Co2MnAl [P4/mmm]
functional: r2SCAN
remark: without LO-TO splitting
highest-frequency Γ mode without LO–TO splitting: 378 cm^-1

Cs₂Al₂P₂S [C2/m, No. 12], under biaxial strain of +1% in the (001) plane
functional: PBEsol
remark: without LO-TO splitting
highest-frequency Γ mode without LO–TO splitting: 422 cm^-1

PdPt₂Sb₂ [R3̄m, No. 166]
functional: HISS
remark: without LO-TO splitting
highest-frequency Γ mode without LO–TO splitting: 189 cm^-1

SnNI [P4/nmm, No. 129], at the lattice parameters of CeNI
functional: rVV10
remark: without LO-TO splitting
highest-frequency Γ mode without LO–TO splitting: 546 cm^-1